* rocksalt MgO with 1 Mg replaced by Zn in a supercell of 16 formula units, stress-free, space group Im-3m, pseudocubic axes a ≤ b ≤ c, single domain at 0 K and fixed strain: r2SCAN+rVV10 with PBEsol's Born charges and ε∞ (remark: this method missed its lab check; r2SCAN+rVV10 misses the rise in permittivity seen in real (Be,Mg)O films) Tr(ε_static)/3 9.97, static k-value in the a direction 9.97, static relative permittivity along the b axis 9.97, static dielectric constant along c 9.97
* P42/nmc tetragonal HfO2 containing 12.5% lanthanum and 6.25% molybdenum on the metal sites, fully relaxed, single Hf26La4Mo2O64 SQS: DFT (LDA) (remark: the same calculation in r2SCAN+rVV10 missed its lab check; the tetragonal cell is distorted, and is tetragonal only on average) average low-frequency dielectric constant at constant strain 35.1, lowest principal static κ at fixed strain 24.6, ε_2^S (static, ε_1^S ≤ ε_2^S ≤ ε_3^S, principal values) 33.7, largest eigenvalue of the static dielectric tensor at fixed strain 47.0
* tetragonal P42/nmc Hf0.5Zr0.5O2 with La substituting 3.12% of the cation sites and H substituting 1.56% of the anion sites, fully relaxed, single Zr16Hf15LaO63H SQS: DFT (LDA) (remark: the same calculation in r2SCAN+rVV10 missed its lab check) average low-frequency dielectric constant at constant strain 54.5, lowest principal static κ at fixed strain 20.5, ε_2^S (static, ε_1^S ≤ ε_2^S ≤ ε_3^S, principal values) 57.9, largest eigenvalue of the static dielectric tensor at fixed strain 85.1
* polar orthorhombic (Pca21) Hf0.25Zr0.75O2 with Ca on 6.25% of the cation sites and compensating vacancies on 3.12% of the O sites, stress-free, one quasi-random Zr23Hf7Ca2O62 cell: DFT (PBEsol) average low-frequency dielectric constant at constant strain 25.3, static k value along the long a-axis at fixed strain 21.9, κ along b (static, fixed strain) 26.2, static dielectric constant along the polar c axis at fixed strain 27.7
* Ruddlesden-Popper Sr5Ti4O13 with 1 Ti replaced by Zr per 2 formula units, stress-free, space group C2, the ideal Ruddlesden-Popper cell's axes a ≤ b, single domain at 0 K and fixed strain: DFT (LDA) (remark: the same calculation in r2SCAN+rVV10 missed its lab check; a very soft mode makes the permittivity uncertain along one axis; functionals disagree on whether it's polar) Tr(ε_static)/3 178, static k-value in the a direction 241, static relative permittivity along the b axis 246, static dielectric constant along c 48.6
* perovskite SrZrO3 with 1 Y for Zr and 1 F for O in 8 formula units, lowest arrangement found, stress-free, space group P1, pseudocubic axes a ≤ b ≤ c, single domain at 0 K and fixed strain: DFT (LDA) (remark: the same calculation in r2SCAN+rVV10 missed its lab check; the cell is polar, so this may be a frozen ferroelectric's response) Tr(ε_static)/3 30.7, static k-value in the a direction 34.9, static relative permittivity along the b axis 28.5, static dielectric constant along c 28.6
* rock-salt MgO with 2 Ga for Mg and 2 Li for Mg in 16 formula units, lowest arrangement found, stress-free, space group P4/mmm, pseudocubic axes a ≤ b ≤ c, single domain at 0 K and fixed strain: DFT (PBEsol) (remark: the same calculation in r2SCAN+rVV10 missed its lab check; r2SCAN+rVV10 misses the rise in permittivity seen in real (Be,Mg)O films) Tr(ε_static)/3 12.7, static k-value in the a direction 14.3, static relative permittivity along the b axis 11.9, static dielectric constant along c 11.9
* polar orthorhombic (Pca21) Hf0.5Zr0.5O2 with Sr on 3.12% of the cation sites and Ta on 6.25% of the cation sites, stress-free, one quasi-random Zr15Hf14Ta2SrO64 cell: DFT (r2SCAN) average low-frequency dielectric constant at constant strain 24.6, static k value along the long a-axis at fixed strain 21.4, κ along b (static, fixed strain) 27.1, static dielectric constant along the polar c axis at fixed strain 25.4
* cation-codoped polar orthorhombic HfO2 containing Y (3.12% of cation sites) and P (3.12% of cation sites), fully relaxed, single Hf30YPO64 SQS: DFT (r2SCAN) average low-frequency dielectric constant at constant strain 22.1, static k value along the long a-axis at fixed strain 19.2, κ along b (static, fixed strain) 23.5, static dielectric constant along the polar c axis at fixed strain 23.8
* polar orthorhombic (Pca21) Hf0.5Zr0.5O2 with Al on 12.5% of the cation sites and Mo on 6.25% of the cation sites, stress-free, one quasi-random Hf13Zr13Al4Mo2O64 cell: DFT (r2SCAN) average low-frequency dielectric constant at constant strain 28.8, static k value along the long a-axis at fixed strain 20.1, κ along b (static, fixed strain) 32.2, static dielectric constant along the polar c axis at fixed strain 34.1
* rutile-type TiO2 with 1 substitutional La on the Ti sublattice and 1 interstitial Li per 16-formula-unit cell, configuration: lowest energy found, geometry: stress-free, space group: P1, axes: ideal rutile with a ≤ b, single domain, 0 K, fixed strain: r2SCAN+rVV10 with PBEsol's Born charges and ε∞ (remark: this method missed its lab check; the rutile cell is partly reconstructed; the rutile cell can't hold a distortion that may lower it; undoped rutile TiO2 comes out much too soft) Tr(ε_static)/3 132, static k-value in the a direction 105, static relative permittivity along the b axis 90.3, static dielectric constant along c 202
* superlattice of alternating (111) layers of perovskite CaTiO3 and CaZrO3, alternating 1 and 1 cation layers, zero-stress cell, space group P21/c, pseudocubic axes a ≤ b ≤ c, single domain, 0 K, constant strain: DFT (LDA) (remark: the same calculation in r2SCAN+rVV10 missed its lab check; r2SCAN+rVV10 overestimates undoped CaTiO3's permittivity) Tr(ε_static)/3 50.3, total (electronic + ionic) out-of-plane dielectric constant 49.9, static k-value in the a direction 56.7, static relative permittivity along the b axis 47.1, static dielectric constant along c 47.1
* perovskite (BaTiO3)_8 cell with 1 O missing and Er occupying 2 of the Ti positions, lowest-energy configuration found, zero stress, space group P1, pseudocubic axes a ≤ b ≤ c, single-domain response at 0 K and constant strain: DFT (LDA) (remark: the same calculation in r2SCAN+rVV10 missed its lab check) Tr(ε_static)/3 29.7, static k-value in the a direction 29.9, static relative permittivity along the b axis 29.7, static dielectric constant along c 29.6
* tetragonal P42/nmc Hf0.5Zr0.5O2 with Ho substituting 18.8% of the cation sites and charge-compensating vacancies on 4.69% of the O sites, fully relaxed, single Hf13Zr13Ho6O61 SQS: DFT (LDA) (remark: the same calculation in r2SCAN+rVV10 missed its lab check; the tetragonal cell is distorted, and is tetragonal only on average; nearer to cubic than to tetragonal) average low-frequency dielectric constant at constant strain 27.9, lowest principal static κ at fixed strain 25.5, ε_2^S (static, ε_1^S ≤ ε_2^S ≤ ε_3^S, principal values) 27.2, largest eigenvalue of the static dielectric tensor at fixed strain 31.0
* perovskite-type BaTiO3 in which sodium replaces 4 of the barium atoms and niobium replaces 4 of the titanium atoms in 8 formula units, one special quasirandom structure, stress-free, SG Cc, pseudocubic axes a ≤ b ≤ c, single domain, 0 K, clamped: r2SCAN+rVV10 with PBEsol's Born charges and ε∞ (remark: this method missed its lab check; a very soft mode makes the permittivity uncertain along one axis; the cell is polar, so this may be a frozen ferroelectric's response; its force constants are noisier than usual) Tr(ε_static)/3 85.8, static k-value in the a direction 133, static relative permittivity along the b axis 62.0, static dielectric constant along c 62.0
* polar orthorhombic (Pca21) Hf0.75Zr0.25O2 with Ca on 6.25% of the cation sites and compensating vacancies on 3.12% of the O sites, stress-free, one quasi-random Hf23Zr7Ca2O62 cell: hybrid DFT (HSE06) average low-frequency dielectric constant at constant strain 21.4, static k value along the long a-axis at fixed strain 19.1, κ along b (static, fixed strain) 22.0, static dielectric constant along the polar c axis at fixed strain 23.2
* (Al, Nb) co-doped BaTiO3 perovskite (1 Al and 1 Nb on Ti sites per 8 f.u.), Cm symmetry, lowest in energy of the configurations tested, zero-stress cell, axes a_pc ≤ b_pc ≤ c_pc, single domain at constant strain and 0 K: DFT (LDA) (remark: the same calculation in r2SCAN+rVV10 missed its lab check; the cell is polar, so this may be a frozen ferroelectric's response) Tr(ε_static)/3 94.8, static k-value in the a direction 89.7, static relative permittivity along the b axis 97.3, static dielectric constant along c 97.3
* KTaO3 (perovskite, 8 f.u. cell, 4 Nb in place of Ta), one special quasirandom structure, stress-free, SG Cc, pseudocubic axes a ≤ b ≤ c, single domain, 0 K, clamped: DFT (PBEsol) (remark: the same calculation in r2SCAN+rVV10 missed its lab check; the cell is polar, so this may be a frozen ferroelectric's response; the soft mode is very sensitive to the pseudopotentials) Tr(ε_static)/3 104, static k-value in the a direction 109, static relative permittivity along the b axis 102, static dielectric constant along c 102
* tetragonal (P42/nmc) HfO2 with La on 6.25% of the cation sites and compensating vacancies on 1.56% of the O sites, with the dopants filling adjacent cation planes in turn, normal to the polar phase's c axis, stress-free, Hf30La2O63 cell: r2SCAN+rVV10 (remark: this method missed its lab check; the tetragonal cell is distorted, and is tetragonal only on average; linear only in small fields) average low-frequency dielectric constant at constant strain 29.2, lowest principal static κ at fixed strain 24.8, ε_2^S (static, ε_1^S ≤ ε_2^S ≤ ε_3^S, principal values) 26.9, largest eigenvalue of the static dielectric tensor at fixed strain 36.1
* P21/c-phase Hf0.5Zr0.5O2 with 12.5% of the cation sites taken by Gd and 6.25% of the anion sites taken by F, fully relaxed, single Hf14Zr14Gd4O60F4 SQS: DFT (PBEsol) average low-frequency dielectric constant at constant strain 18.7, lowest principal static κ at fixed strain 15.8, ε_2^S (static, ε_1^S ≤ ε_2^S ≤ ε_3^S, principal values) 19.6, largest eigenvalue of the static dielectric tensor at fixed strain 20.7
* Pca2_1 ZrO2 with 12.5 cat.% Al clustered on adjacent cation sites and compensating V_O on 3.12% of O sites, unstrained Zr28Al4O62 supercell: DFT (r2SCAN) average low-frequency dielectric constant at constant strain 28.9, static k value along the long a-axis at fixed strain 20.6, κ along b (static, fixed strain) 27.5, static dielectric constant along the polar c axis at fixed strain 38.5
* (Mg, Nb) co-doped BaTiO3 perovskite (1 Mg and 2 Nb on Ti sites per 8 f.u.), Cm symmetry, lowest in energy of the configurations tested, zero-stress cell, axes a_pc ≤ b_pc ≤ c_pc, single domain at constant strain and 0 K: r2SCAN+rVV10 with PBEsol's Born charges and ε∞ (remark: this method missed its lab check; the cell is polar, so this may be a frozen ferroelectric's response) Tr(ε_static)/3 67.4, static k-value in the a direction 111, static relative permittivity along the b axis 45.3, static dielectric constant along c 45.3
* monoclinic (P21/c) Hf0.75Zr0.25O2 with Y on 12.5% of the cation sites and compensating vacancies on 3.12% of the O sites, stress-free, one quasi-random Hf21Zr7Y4O62 cell: DFT (LDA) average low-frequency dielectric constant at constant strain 17.6, lowest principal static κ at fixed strain 15.2, ε_2^S (static, ε_1^S ≤ ε_2^S ≤ ε_3^S, principal values) 18.0, largest eigenvalue of the static dielectric tensor at fixed strain 19.6
* perovskite-type SrTiO3 in which bismuth replaces 2 of the strontium atoms and scandium replaces 2 of the titanium atoms in 8 formula units, one special quasirandom structure, stress-free, SG Cc, pseudocubic axes a ≤ b ≤ c, single domain, 0 K, clamped: DFT (PBEsol) (remark: the same calculation in r2SCAN+rVV10 missed its lab check; the cell is polar, so this may be a frozen ferroelectric's response; omits the quantum motion that keeps real SrTiO3 non-polar) Tr(ε_static)/3 56.6, static k-value in the a direction 83.3, static relative permittivity along the b axis 43.2, static dielectric constant along c 43.2